Computed values

bare Mo(110) surface relative to amorphous SiO2 with 4.1 OH nm⁻², initial uptake of bis(tert-butylimido)bis(dimethylamido)molybdenum after the inhibitor butylphosphonic acid (100 Pa; a layer with a one-molecule gap in each cell wherever it stays), precursor pressure of 10 Pa by transition-state theory on rev-vdW-DF2//r²SCAN+rVV10 (no better than guessing on published processes) (remark: this method missed its lab check on sticking probabilities; first steps on ideal surfaces, not a film's selectivity; one patch of a glass that a learned potential made; the slab has a lower form; this approach missed its lab check on selectivity; uptake on Mo(110) may be too low; uptake on SiO2 is rough) -> orders of magnitude by which uptake on Mo(110) is faster than on SiO2 at 150 °C -53.1, orders of magnitude by which uptake on Mo(110) is faster than on SiO2 at 250 °C -42.6